## orthorhombic ordered In0.5Ga0.5As0.5Sb0.5 (Pmm2), ε_biax = -3% in the (001) plane
PET-MAD-S 1.6 (machine-learned potential) results
remark: without LO-TO splitting
highest optical phonon frequency at Γ: 235 1/cm

## ZrTe5 (Cmcm)
PBE+D3(BJ) results
V/N: 32.2 Å3/atom

## cubic strontium hafnate
SevenNet-l3i5+D3(BJ) (machine-learned potential) results
V/N: 14.0 Å3/atom

## cubic Mg4ReN4 (P-43m)
DFT-PBEsol results
net spin moment: 0.21 μB per atom

## hexagonal Zr2VC (P6_3/mmc)
PET-OMat-S (machine-learned potential) results
bulk modulus: 119 GPa

## orthorhombic ordered Ba0.5Sr0.5TiO3 (Imm2), ε_biax = -1.5% in the (001) plane
DFT-PBEsol results
strain energy: 6.711 meV per atom
half-trace of the in-plane stress tensor (compression negative): -5.942 GPa

## WAg (Cmmm), at 2.5 GPa
EAM (force field) results
V/N: 16.8 Å3/atom

## anatase HfO2 (I41/amd)
HSE06@PBE results
calculated band gap: 6.30 eV
experiment: HfO2 (phase not stated): band gap = 5.8 eV (approximate)

## face-centered cubic beryllium
AM05 results
average DOS within approximately ±0.2 eV of the Fermi level: 0.088 states/eV per atom

## Bi2S3, sheet
DFT-HSE06 results
ionisation energy: 6.84 eV

## orthorhombic NaCdHBr2 (Pmmm)
WC results
electron effective mass: 0.37 m₀

## Sn3Ge3N8 (R-3m)
DFT-PBE results
remark: without LO-TO splitting
highest optical phonon frequency at Γ: 721 1/cm